{"compound": "L10 NiFe", "space_group": "P4/mmm", "method": "LDA", "remark": "doubtful: it includes the strain energy of another functional's geometry", "energy relative to the P42/mmc phase [meV per atom]": -18.66}